Calculated properties

ωB97M-V//r2SCAN+rVV10 run on amorphous HfF4, reaction HfI2* + F* + HI(g) → HfI3* + HF(g) at a top Hf atom (originally bonded to 6 F), periodic surface cell, 1.39 nm² in area (remark: not checked against measurements; a state may be metastable; one site of one small amorphous model) finished: ligand-uptake reaction energy = 0.60 eV
rev-vdW-DF2//r2SCAN+rVV10 run on adsorbate-free wurtzite ZnO(10-10), reaction Zn(HCOO)* + HCOOH(g) → Zn(HCOO)2* + H* (on O) at a top Zn atom (originally bonded to 3 O), periodic surface cell, 1.34 nm² in area (remark: not checked against measurements; a state may be metastable) finished: ligand-uptake reaction energy = -1.44 eV
ωB97M-V//r2SCAN+rVV10 run on fluorinated α-Al2O3(0001) with 10.2×10¹⁴ F/cm², reaction AlI* + F* + SiI4(g) → AlI2* + SiFI3(g) at a top Al atom (originally bonded to 3 F and 3 O), 1.37 nm² supercell with the surface rebuilt (remark: not checked against measurements; a state may be metastable; the starting site has a lower form; the surface has many rebuilt forms, and lower ones may exist) finished: ligand-uptake reaction energy = -0.23 eV
ωB97M-V//r2SCAN+rVV10 run on α-AlF3(01-12) with one added AlF3 unit, reaction Al(SCH3)* + F* + CH3SH(g) → Al(SCH3)2* + HF(g) at the added Al atom (originally bonded to 5 F), 1.92 nm² cell (remark: not checked against measurements) finished: ligand-uptake reaction energy = 0.51 eV
HSE06-D3(BJ)//r2SCAN+rVV10 run on surface-fluorinated β-Ga2O3(010), 11.6 F nm⁻², reaction Ga(HCOO)* + F* + HCOOH(g) → Ga(HCOO)2* + HF(g) at a top Ga atom (originally bonded to 3 F and 2 O), periodic surface cell, 1.37 nm² in area (remark: not checked against measurements; the surface is metastable, as it has a lower form) finished: ligand-uptake reaction energy = -0.48 eV
rev-vdW-DF2//r2SCAN+rVV10 run on bare bixbyite Sc2O3(111), reaction Sc* + Hhfac(g) → Sc(hfac)* + H* (on O) at a top Sc atom (originally bonded to 5 O), 1.67 nm² cell (remark: not checked against measurements; a state may be metastable) finished: ligand-uptake reaction energy = -2.31 eV
HSE06-D3(BJ)//r2SCAN+rVV10 run on a-HfO2 surface, F surface density 6.7 nm⁻², reaction HfBr2* + F* + HBr(g) → HfBr3* + HF(g) at a top Hf atom (originally bonded to 5 F and 1 O), periodic surface cell, 1.19 nm² in area (remark: not checked against measurements; a state may be metastable; one patch of a glass that a learned potential made; the surface is metastable, as it has a lower form) finished: ligand-uptake reaction energy = 0.06 eV
r2SCAN+rVV10 run on ScF3(100) (6-fold coordinated site), reaction ScCl* + F* + HCl(g) → ScCl2* + HF(g) at a top Sc atom (originally bonded to 6 F), periodic surface cell, 1.62 nm² in area (remark: not checked against measurements) finished: ligand-uptake reaction energy = 0.04 eV
HSE06-D3(BJ)//r2SCAN+rVV10 run on β-ZrF4 (100) facet, reaction Zr(OCH3)* + F* + Si(CH3)3(OCH3)(g) → Zr(OCH3)2* + SiF(CH3)3(g) at a top Zr atom (originally bonded to 6 F), periodic surface cell, 1.54 nm² in area (remark: not checked against measurements; a state may be metastable) finished: ligand-uptake reaction energy = -0.24 eV
RPBE//r2SCAN+rVV10 run on amorphous ZrF4, reaction Zr(acac)* + F* + Hacac(g) → Zr(acac)2* + HF(g) at a top Zr atom (originally bonded to 6 F), periodic surface cell, 1.39 nm² in area (remark: not checked against measurements; a state may be metastable; crowded by its periodic images; one site of one small amorphous model) finished: ligand-uptake reaction energy = 1.06 eV
ωB97M-V//r2SCAN+rVV10 run on (110) MgF2 surface, reaction Mg* + F* + CH3OH(g) → Mg(OCH3)* + HF(g) at a top Mg atom (originally bonded to 5 F), periodic surface cell, 1.58 nm² in area (remark: not checked against measurements) finished: ligand-uptake reaction energy = 0.61 eV
HSE06-D3(BJ)//r2SCAN+rVV10 run on (10-14) MnCl2 surface, reaction Mn(hfac)* + Cl* + Hhfac(g) → Mn(hfac)2* + HCl(g) at a top Mn atom (originally bonded to 5 Cl), periodic surface cell, 1.58 nm² in area (remark: not checked against measurements) finished: ligand-uptake reaction energy = 0.17 eV